DFT results

compound & symmetry & functional & remark & lattice parameter a [angstrom] \\
\hline
Li2CdSn & Fm-3m & r2SCAN & the lattice has imaginary phonons at 295 K in one or more functionals & 6.678 \\